{"formula": "Cu5Sb", "sg": "#12", "case": "(010) slab, d_slab = 5.6 Å", "xc": "HSE", "remark": "doubtful: it includes the strain energy of another functional's geometry", "surface energy γ [J/m²]": 1.0}
{"formula": "Al3InSb4", "sg": "#160", "case": "(11-20) slab, d_slab = 6.6 Å", "xc": "HSE", "surface energy γ [J/m²]": 0.6}
{"formula": "ZrScGe", "sg": "#129", "case": "(001) slab, d_slab = 15.0 Å", "xc": "rev-vdW-DF2", "remark": "doubtful: it includes the strain energy of another functional's geometry", "surface energy γ [J/m²]": 1.1}
{"formula": "Nb2TaGe6", "sg": "#21", "case": "(001) slab, d_slab = 6.7 Å", "xc": "GGA-PBEsol", "surface energy γ [J/m²]": 2.0}
{"formula": "AlZnBaSi2", "sg": "#119", "case": "(100) slab, d_slab = 6.7 Å", "xc": "GGA-PBEsol", "surface energy γ [J/m²]": 0.8}
{"formula": "Zr5TaZn4", "sg": "P4/mmm", "case": "(110) surface, 9.4 Å film", "xc": "HSE", "remark": "doubtful: it includes the strain energy of another functional's geometry", "surface energy γ [J/m²]": 1.9}
{"formula": "Sr2AsCl", "sg": "#166", "case": "(11-20) slab, d_slab = 11.1 Å", "xc": "r²SCAN", "surface energy γ [J/m²]": 0.7}
{"formula": "ZnMg3O4", "sg": "#44", "case": "(100) slab, d_slab = 8.7 Å", "xc": "r²SCAN+D3(BJ)", "surface energy γ [J/m²]": 1.5}
{"formula": "AlIn2Zr3", "sg": "#123", "case": "(110) slab, d_slab = 4.4 Å", "xc": "r²SCAN", "surface energy γ [J/m²]": 1.5}
{"formula": "Fe2GeSi", "sg": "P4/mmm", "case": "(110) surface, 9.9 Å film", "xc": "PET-OMat-S (machine-learned potential)", "surface energy γ [J/m²]": 1.2}
{"formula": "SnPbS2", "sg": "#59", "case": "(010) slab, d_slab = 8.8 Å", "xc": "r²SCAN", "remark": "doubtful: it includes the strain energy of another functional's geometry", "surface energy γ [J/m²]": 0.2}
{"formula": "Pt3Sb2", "sg": "Ibam", "case": "(010) surface, 11.0 Å film", "xc": "r²SCAN", "surface energy γ [J/m²]": 0.7}
{"formula": "TiMn2Se4", "sg": "#8", "case": "(010) slab, d_slab = 8.7 Å", "xc": "r²SCAN", "surface energy γ [J/m²]": 0.4}
{"formula": "AlTa3", "sg": "#63", "case": "(010) slab, d_slab = 4.7 Å", "xc": "PET-MAD-S 1.6 (machine-learned potential)", "surface energy γ [J/m²]": 2.4}
{"formula": "InTi4GeC2", "sg": "#187", "case": "(11-20) slab, d_slab = 4.6 Å", "xc": "N12", "remark": "doubtful: it includes the strain energy of another functional's geometry", "surface energy γ [J/m²]": 2.4}
{"formula": "AlV8Ge2", "sg": "#12", "case": "(100) slab, d_slab = 10.8 Å", "xc": "HSE", "remark": "doubtful: it includes the strain energy of another functional's geometry", "surface energy γ [J/m²]": 2.3}
{"formula": "Sc4C2F", "sg": "#166", "case": "(11-20) slab, d_slab = 8.2 Å", "xc": "GGA-PBEsol", "surface energy γ [J/m²]": 1.8}
{"formula": "AgAuMg2Ba", "sg": "#107", "case": "(100) slab, d_slab = 4.5 Å", "xc": "HSEsol", "remark": "doubtful: it includes the strain energy of another functional's geometry", "surface energy γ [J/m²]": 0.7}
{"formula": "Zr2CS MAX phase", "sg": "P63/mmc", "case": "(11-20) surface, 8.5 Å film", "xc": "r²SCAN", "surface energy γ [J/m²]": 2.3}
{"formula": "LaSnSe", "sg": "I4/mmm", "case": "(100) surface, 8.4 Å film", "xc": "GGA-PBEsol", "surface energy γ [J/m²]": 0.9}
{"formula": "dihafnium sulfide (Hf2S)", "sg": "#164", "case": "(11-20) slab, d_slab = 8.5 Å", "xc": "HSE", "remark": "doubtful: it includes the strain energy of another functional's geometry", "surface energy γ [J/m²]": 1.9}
{"formula": "Ga2Ag5Ba", "sg": "#71", "case": "(010) slab, d_slab = 3.8 Å", "xc": "GGA-PBEsol", "surface energy γ [J/m²]": 0.9}
{"formula": "CdRb2F2Cl2", "sg": "#139", "case": "(100) slab, d_slab = 9.1 Å", "xc": "GGA-PBEsol", "surface energy γ [J/m²]": 0.3}
{"formula": "Cs2HfCl4Br2", "sg": "C2/m", "case": "(100) surface, 6.4 Å film", "xc": "TM", "remark": "doubtful: it includes the strain energy of another functional's geometry", "surface energy γ [J/m²]": 0.1}